Computed values

Within r2SCAN, monoclinic ordered BaSn<sub>0.5</sub>Ge<sub>0.5</sub>O<sub>3</sub> (space group P2<sub>1</sub>) is found to have a hole conductivity effective mass (directional harmonic mean) of 3.638 m_e and an energy of mixing ΔE<sub>mix</sub> (reference states: BaGeO<sub>3</sub> and BaSnO<sub>3</sub>, both in space group P212121) of 17.91 meV atom⁻¹. BeHgS2 (space group R3m) was studied in r²SCAN+D4, where its hole conductivity effective mass (directional harmonic mean) equals 0.411 m_e. Within r²SCAN+rVV10, rhombohedral Ge<sub>6</sub>SnSe<sub>8</sub> (space group R-3) is found to have a hole conductivity effective mass (directional harmonic mean) of 0.946 m_e. Within r2SCAN, monoclinic CsZnBr<sub>3</sub> (space group C2/m) is found to have a hole conductivity effective mass (directional harmonic mean) of 1.300 m_e. trigonal AcScTeO<sub>6</sub> (space group P312) was studied in PBEsol, where its hole conductivity effective mass (directional harmonic mean) equals 1.650 m_e, its Voigt–Reuss–Hill shear modulus equals 51.23 GPa, its E<sub>Hill</sub> equals 135.3 GPa, its elastic constant C<sub>11</sub> equals 222.4 GPa and its elastic constant C<sub>12</sub> equals 111.2 GPa. Within PBEsol, BeHgPb2S4 (space group P-42m) (remark: doubtful: the gap is so narrow that the bands may be inverted) is found to have a hole conductivity effective mass (directional harmonic mean) of 0.516 m_e. Within LDA+U, trigonal CeTi<sub>2</sub>O<sub>6</sub> (space group P-31m) is found to have a hole conductivity effective mass (directional harmonic mean) of 2.714 m_e. Within r2SCAN, monoclinic MgPb<sub>7</sub>Se<sub>7</sub>S (space group Cm) is found to have a hole conductivity effective mass (directional harmonic mean) of 0.250 m_e and an energy of mixing ΔE<sub>mix</sub> (reference states: MgPb<sub>7</sub>Se<sub>8</sub> and MgPb<sub>7</sub>S<sub>8</sub>, both in space group C2/m) of 2.838 meV atom⁻¹.